Computed values

NaSr2InI6 [R3]
functional: DFT-r2SCAN
average electron effective mass: 0.84 m0

rhombohedral ordered Mg0.5Cd0.25Zn0.25Te [R3m]
functional: MS0
average electron effective mass: 0.14 m0

orthorhombic Zr2Mg2SrO7 [Imm2]
functional: r2SCAN+D3(BJ)
average electron effective mass: 0.56 m0

tetragonal GaAsO4 [I-4]
functional: DFT-r2SCAN
average electron effective mass: 0.50 m0

monoclinic Zn2F3I [Cm]
functional: r2SCAN+D3(BJ)
average electron effective mass: 0.44 m0

InZnRhO4 [Imma]
functional: HSEsol
average electron effective mass: 0.49 m0

Cd3HgSTe3 [P3m1]
functional: DFT-r2SCAN
remark: doubtful: the gap is so narrow that the bands may be inverted
average electron effective mass: 0.05 m0

Cd2Zn3Te5 [I-4m2]
functional: SOGGA
average electron effective mass: 0.08 m0

monoclinic AlGa2PTe3 [Cm]
functional: DFT-r2SCAN
remark: doubtful
average electron effective mass: 0.29 m0

monoclinic AuKRbAs [P2_1/m]
functional: DFT-PBEsol
average electron effective mass: 0.29 m0

triclinic ordered YAl0.5In0.5Br4 [P-1]
functional: v2-sregTM
remark: doubtful
average electron effective mass: 1.06 m0

orthorhombic ordered AlP0.4Sb0.6 [Imm2]
functional: DFT-PBEsol
average electron effective mass: 0.36 m0

orthorhombic ZrMnAg2Se4 [Fmm2]
functional: HISS
remark: doubtful
average electron effective mass: 1.02 m0

rhombohedral ZnPb4S4Se [R3m]
functional: AM05
average electron effective mass: 0.89 m0

cubic PbMgF6 [Fm-3m]
functional: DFT-r2SCAN
average electron effective mass: 0.65 m0

cubic Li2NaAs [Fm-3m]
functional: DFT-PBEsol
average electron effective mass: 0.29 m0

Cd2Zn5Te7 [R3m]
functional: vdW-DF
average electron effective mass: 0.08 m0

Ba2ZrPtO6 [Fm-3m]
functional: TASK
remark: doubtful
average electron effective mass: 0.40 m0

triclinic Ga2ZnSSe3 [P1]
functional: MS-B86bl
average electron effective mass: 0.18 m0

trigonal Ag2SrS2 [P-3m1]
functional: WC
average electron effective mass: 0.13 m0

rhombohedral B7NSb6 [R3]
functional: DFT-PBEsol
average electron effective mass: 0.32 m0

tetragonal Lu2SrS2H4 [I4/mmm]
functional: DFT-PBEsol
remark: doubtful: the gap is so narrow that the bands may be inverted
average electron effective mass: 0.66 m0

rhombohedral MgLiN3O6 [R3m]
functional: DFT (LDA)
average electron effective mass: 2.72 m0

tetragonal AlAuS2 [I-42d]
functional: PBEsol+SOC
average electron effective mass: 0.15 m0

trigonal LuGeTe3 [P-31m]
functional: HSE06+D3(BJ)
average electron effective mass: 0.39 m0

rhombohedral InNa3I6 [R-3]
functional: r2SCAN+D3(BJ)-ATM
average electron effective mass: 0.62 m0

La2Mn2O3S2 [I4/mmm]
functional: TASK
average electron effective mass: 0.78 m0

monoclinic ScCuBaSe3 [P2_1/m]
functional: DFT-r2SCAN
average electron effective mass: 0.55 m0

tetragonal MgKCsSe2 [I-4m2]
functional: vdW-DF3-opt2
average electron effective mass: 0.23 m0

Si5GeP6 [Cm]
functional: r2SCAN+D3(BJ)
remark: doubtful
average electron effective mass: 0.39 m0

monoclinic ordered Cd0.6Zn0.4Se0.6S0.2Te0.2 [Cm]
functional: DFT-PBEsol
average electron effective mass: 0.07 m0

trigonal BiY3Se4F4 [P3m1]
functional: HSE06+D3(BJ)
average electron effective mass: 0.35 m0